DFT results

With DFT-PBEsol, we obtain for Sr₄GeTeI₂ (space group #10) (under uniaxial strain of -1.5% in the [100] direction) (remark: doubtful: the gap is so narrow that the bands may be crossed or inverted) a calculated minimum direct band gap of 0.028 eV.
With HISS, we obtain for B19 MoRh (space group #51) (under uniaxial strain of +2.4% in the [010] direction) a calculated bandgap energy of 0.00 eV. In the lab, unstrained MoRh (phase not stated) shows a band gap of 0 eV (a metal, no gap).
With DFT-PBEsol, we obtain for Tl₂SiCl₆ (space group #225) a lowest optical-branch frequency at the BZ center (negative for an imaginary mode) of 29.69 cm^-1, a direction-averaged optical dielectric constant of 4.065, a zero-frequency electronic refractive index (directional average) of 2.016 and a birefringence n∥ − n⊥ relative to the optic axis of 0.000.
With PET-MAD-S 1.6 (machine-learned potential), we obtain for Ta₃In (space group #123) (under biaxial strain of -1.2% in the (100) plane) a volume of 18.5 A^3/atom.
Calculations on bct Si (space group #139) with EV93 yield a calculated bandgap energy of 0.55 eV. As measured, Si (cubic, Fd-3m) has a band gap of 1.11 eV.
With DFT-HSE06, we obtain for W₆IrNi (space group #200) (at the lattice parameters of Nb₆IrNi) a calculated bandgap energy of 0.00 eV.
With DFT-PBEsol, we obtain for Y₂SiSe (space group #166) (remark: without LO-TO splitting) a highest-frequency Γ mode without LO–TO splitting of 313 cm^-1.
With DFT-PBEsol, we obtain for Fr₂K₃Cl₅ (space group #12) an isotropic shear modulus μ (Hill approximation) of 7.24 GPa, an aggregate Young's modulus Y (VRH) of 18.77 GPa, a ν (Hill average) of 0.297, an aggregate compressional wave velocity VP of 2.706 km/s and a polycrystalline transverse sound velocity of 1.455 km/s.
Calculations on ordered Sc₀.₅In₀.₅N (space group #115) with WC yield an E_form of -0.84 eV/atom.
Calculations on YLuTa2O8 (space group C2) with DD-RSH-CAM yield a calculated bandgap energy of 7.09 eV.
With DFT-HSE06, we obtain for Mg₂GaBiO₆ (space group #146) a volume of 10.9 A^3/atom.
With DFT-HSE06, we obtain for AgBiOSe (space group #129) (under biaxial strain of -3% in the (110) plane) a strain perpendicular to the (110) plane of 2.154 %.
With DFT-PBEsol, we obtain for Ag₃AuTeSe (space group #146) (under biaxial strain of -0.8% in the (0001) plane) a lowest optical-branch frequency at the BZ center (negative for an imaginary mode) of 52.00 cm^-1.
Calculations on Ga₄Al₂N₃As₃ (space group #115) with DFT-HSE06 (remark: doubtful: it includes the strain energy of another functional's geometry) yield an E_form of -0.34 eV/atom.
Calculations on V₂CSn MAX phase (space group #194) with PET-OMat-S (machine-learned potential) yield an isotropic shear modulus μ (Hill approximation) of 74.33 GPa, an aggregate Young's modulus Y (VRH) of 188.8 GPa, an elastic constant C11 of 238.3 GPa, an elastic constant C12 of 69.17 GPa, an elastic constant C13 of 102.5 GPa and an elastic constant C33 of 208.6 GPa.
Calculations on RbPbSbCl₆ (space group #149) (at 1 GPa) with DFT-PBEsol yield a calculated minimum direct band gap of 2.881 eV.
With PET-OMAD-S (machine-learned potential), we obtain for Ba₉Te₂Se (space group #12) an isotropic shear modulus μ (Hill approximation) of 5.84 GPa, an aggregate Young's modulus Y (VRH) of 15.00 GPa, a largest normal-mode wavenumber at the simulation cell's Brillouin-zone center of 121.0 cm^-1, a mixing enthalpy with respect to R3̄m Ba₃Se and R3̄m Ba₃Te of 3.313 meV atom⁻¹, a ν (Hill average) of 0.283 and an aggregate compressional wave velocity VP of 2.188 km/s.
With SevenNet-l3i5 (machine-learned potential), we obtain for NbWMo₄ (space group #35) an isotropic shear modulus μ (Hill approximation) of 49.53 GPa, an aggregate Young's modulus Y (VRH) of 139.6 GPa, a ν (Hill average) of 0.409, an aggregate compressional wave velocity VP of 5.344 km/s, a polycrystalline transverse sound velocity of 2.100 km/s and a θD from elastic constants of 279.6 K.
Calculations on BaSrCdAs₂ (space group #36) with DFT-HSE06 yield a calculated bandgap energy of 1.24 eV.
Calculations on ScPtGa (space group #187) with PET-MAD-S 1.6 (machine-learned potential) yield an elastic constant C44 of 43.19 GPa, a ν (Hill average) of 0.323, an aggregate compressional wave velocity VP of 4.269 km/s, a polycrystalline transverse sound velocity of 2.184 km/s and a θD from elastic constants of 282.5 K.
Calculations on Au₂CuZn₄ (space group #166) with PET-MAD-S 1.6 (machine-learned potential) yield a bulk elastic modulus of 97 GPa.
With r2SCAN+rVV10, we obtain for L12 Pt3Ni (space group Pm-3m) (remark: doubtful: the run may have ended in a false, metastable or unconverged electronic or spin state) a net magnetization of 0.43 μ_B/atom.
Calculations on InGa₂NSb₂ (space group #8) with PET-OMat-S (machine-learned potential) yield a bulk elastic modulus of 55 GPa.
Calculations on CuIn₃P₂Te₂ (space group #115) with DFT-PBEsol yield an E_form of -0.20 eV/atom.